Q: What does HSE06 give for Cd15Ga16SnO16N16 [P1]?
A: The computed band-gap energy is 0.0 eV.

Q: What does r²SCAN+rVV10 give for HfTi2O6 [C2/m]?
A: The computed band-gap energy is 3.4 eV.

Q: What does HSE06 give for ScGa15O24 [R3]?
A: The computed band-gap energy is 4.8 eV.

Q: What does HSE06 give for Sr2CeRuO6 [P2_1/c]?
A: The computed band-gap energy is 1.9 eV.

Q: What does HSE06 give for YBi3O9 [P-31m]?
A: The computed band-gap energy is 1.6 eV.

Task: estimate the evGW0 result for indium orthophosphate [I4_1/amd].
Answer: computed band-gap energy 6.5 eV
Measurements on InPO4 (orthorhombic, Cmcm) find a band gap of 4.5 eV.

Q: What does HSE06+D3 give for HgMo2Te4 [R-3m]?
A: The computed band-gap energy is 1.0 eV.

Task: estimate the HSE06 result for Sr2Al2O5 [Ima2].
Answer: computed band-gap energy 4.7 eV

Q: What does HSE06 give for SiB3N4 [R-3m]?
A: The computed band-gap energy is 4.3 eV.

Task: estimate the r²SCAN result for Ba2TiS4 [Pnma].
Answer: computed band-gap energy 2.4 eV

Task: estimate the HSE06 result for MnSc2Se2S2 [Cm].
Answer: computed band-gap energy 1.8 eV

Q: What does r²SCAN+rVV10 give for zinc-blende GeSi?
A: The computed band-gap energy is 0.7 eV.
In experiments on Si0.5Ge0.5 (alloy, amorphous), the optical gap is 1.45 eV (film, hydrogenated a-Si,Ge:H, about 50 at.% Ge, glow discharge, Tauc plot).